r2SCAN+rVV10 run on hexagonal Nb2AlC(0001) grown on α-CaF2(110) finished: shortest nearest-neighbour distance across the interface = 2.26 Å, interface dipole = 2.64 eV
r2SCAN+rVV10 run on Fm-3m Ag(100) on Ia-3 Dy2O3(110) finished: shortest nearest-neighbour distance across the interface = 2.38 Å, interface dipole = 1.63 eV
r2SCAN+rVV10 run on fcc Co(100) grown on tetragonal Si3Ge(110) [diamond structure (100)] finished: shortest nearest-neighbour distance across the interface = 2.32 Å, interface dipole = -0.44 eV
r2SCAN+rVV10 run on face-centered cubic Rh(111) grown on orthorhombic Si2CN4(100) finished: shortest nearest-neighbour distance across the interface = 2.12 Å, interface dipole = -0.19 eV
r2SCAN+rVV10 run on P63/mmc Ti(0001) on P-3m1 BaMg2Bi2(0001) finished: shortest nearest-neighbour distance across the interface = 2.93 Å, interface dipole = 1.73 eV
r2SCAN+rVV10 run on P-3m1 Pd3P2S8(0001) on Fd-3m Si(111) finished: shortest nearest-neighbour distance across the interface = 2.24 Å
r2SCAN+rVV10 run on tetragonal Sn(100) grown on rhombohedral YOF(0001) finished: shortest nearest-neighbour distance across the interface = 3.01 Å, interface dipole = 0.18 eV
r2SCAN+rVV10 run on hexagonal NbSi2(10-10) grown on rhombohedral CdCl2(0001) finished: shortest nearest-neighbour distance across the interface = 2.59 Å, interface dipole = -0.56 eV
r2SCAN+rVV10 run on tetragonal ZrSiS(001) grown on monoclinic Y2MoO6(100) finished: shortest nearest-neighbour distance across the interface = 2.19 Å, interface dipole = 0.64 eV
r2SCAN+rVV10 run on cubic ScPd3(111) grown on rhombohedral CaPtF6(01-12) finished: shortest nearest-neighbour distance across the interface = 1.98 Å, interface dipole = -1.29 eV
r2SCAN+rVV10 run on cubic LaTe(100) grown on wurtzite-kesterite Ag2ZnSiS4(010) finished: shortest nearest-neighbour distance across the interface = 2.73 Å, interface dipole = -1.39 eV
r2SCAN+rVV10 run on hexagonal TaSi2(10-10) grown on monoclinic ZrSe3(001) finished: shortest nearest-neighbour distance across the interface = 2.60 Å, interface dipole = -1.18 eV
r2SCAN+rVV10 run on orthorhombic CuSe2(010) grown on orthorhombic Sc2S3(001) finished: shortest nearest-neighbour distance across the interface = 2.41 Å, interface dipole = 0.35 eV
r2SCAN+rVV10 run on I4/m Nb5Se4(110) on R-3m KLaTe2(10-14) finished: shortest nearest-neighbour distance across the interface = 2.96 Å, interface dipole = 0.19 eV
r2SCAN+rVV10 run on trigonal Sc2C(01-11) grown on tetragonal Cu2HgGeS4(110) finished: shortest nearest-neighbour distance across the interface = 1.98 Å, interface dipole = -1.95 eV
r2SCAN+rVV10 run on Pm-3m TiRu(111) on P63/mmc LaSeF(0001) finished: shortest nearest-neighbour distance across the interface = 2.59 Å, interface dipole = -0.55 eV